Simulation summary

Crystal, System, Theory, Remark, Net s spin on the atom (in its PAW sphere) [electrons], Net p spin on the atom (in its PAW sphere) [electrons]
amorphous In-Ga-Zn oxide (In:Ga:Zn = 1:1:4), "O atom (neighbours Ga at 1.82 Å (which has 3 O), Zn at 1.93 Å (5 O), Zn at 1.94 Å (4 O); 2.26 Å from the defect) at an O vacancy holding one H (charge 0; as H on metal; the missing O was bonded to 2 Ga and 2 Zn; nearest metals Ga at 1.8 Å, Zn at 1.8 Å, Zn at 2.5 Å, Ga at 2.6 Å and Zn at 3.3 Å)", LAK on r²SCAN geometries, a learned potential made the glass; it may ionize in a larger cell; this form is never the stable one in HSE06, 0.004, 0.080